r²SCAN+rVV10 run on a free-standing (110) film of 8 cation layers cut from monoclinic (P21/c) Hf0.5Zr0.5O2, Hf and Zr in alternate planes, with 1 × (3 O replaced by 2 N) on each face per 38 Å² cell (remark: not checked against measurements) finished: mean d(N–cation) of interior N with 4 cation neighbours = 2.14 Å, mean Bader partial charge of 4-fold cation-coordinated N in the film interior = -1.69 e
r²SCAN+rVV10 run on freestanding HfO2 membrane with (100) faces and 8 cation layers, derived from the tetragonal P42/nmc polymorph, indexed in a 3.6 × 3.6 × 5.2 Å basis, double-sided replacement of oxygen with NH, 1 per side per 37 Å² cell (remark: not checked against measurements; it may have no barrier to the lower form; only metastable) finished: mean d(N–cation) of interior N with 4 cation neighbours = 2.13 Å, mean Bader partial charge of 4-fold cation-coordinated N in the film interior = -1.65 e